Formula & Symmetry & Case & Functional & Remark & Shortest Si–Zr bond length, q = -4 [angstrom] \\
\hline
ZrO2 & Pca21 & interstitial Si & r²SCAN & the guest may have taken a host atom's site & 2.44 \\